First-principles data

formula  symmetry  case  theory  result  expt.
Sr2Sn intermetallic  No. 62  -  DFT (r2SCAN)  formation energy from the elements -0.8 eV/atom  -
zirconium tin nitride Zr5Sn3N  No. 193  -  r²SCAN, with faces that a learned potential relaxed and DFT didn't  formation energy of a 5 nm nanoparticle from MLIP-relaxed slabs (no DFT relaxation) -0.676 eV/atom  -
MoBe4 intermetallic  No. 139  -  DFT (r2SCAN)  formation energy from the elements -0.1 eV/atom  -
BaGeN2  Cmce  -  DFT (r2SCAN)  mean atomic volume 17 A^3/atom  -
Zr4CuO2  P63/mmc  -  DFT (r2SCAN)  computed band gap Eg 0.0 eV  -
NdTe5  Pnma  -  r²SCAN+D4  interlayer sliding barrier 11.97 meV/Å²; interlayer sliding barrier (at the harder gap if there are two) 11.97 meV/Å²  -
titanium vanadium oxide TiV2O4  No. 227  neutral vanadium monovacancy  r²SCAN+U  change in total supercell magnetisation on introducing a vacancy 1 μ_B  -
sodium niobate  No. 33  -  DFT (r2SCAN)  density 4.60 g/cm^3; decomposition energy (negative if stable) -48 meV/atom; energy of cohesion 5.95 eV/atom  NaNbO3 (orthorhombic, Pbcm): density 4.55 g/cm³
zirconium titanium oxide ZrTi2O  No. 65  (001) surface plane  r²SCAN+rVV10  γ_surf 2.6 J m-2  -
PdAu3 intermetallic  No. 139  -  DFT (r2SCAN)  density 17.21 g/cm^3; decomposition energy (negative if stable) -1 meV/atom; energy of cohesion 3.68 eV/atom; density of states at the Fermi energy 0.30 per eV per atom  -
TiP-type hafnium phosphide  -  -  DFT (r2SCAN)  density 9.68 g/cm^3; decomposition energy (negative if stable) -151 meV/atom; energy of cohesion 6.31 eV/atom; density of states at the Fermi energy 0.27 per eV per atom  density 9.78 g/cm³ (X-ray)
ZnBeSi2N4  No. 82  (102) surface plane  DFT (r2SCAN)  γ_surf 2.5 J m-2  -